First-principles data

Calculations on wurtzite AlN with Nd on 25% of the cation sites (stress-free, one quasi-random Al36Nd12N48 cell, lowest unconstrained path found for polarization reversal in 48 formula units) with HSE06 on r²SCAN+rVV10 geometries (remark: 4f levels left out) yield a calculated bandgap energy (at the transition state) of 3.42 eV.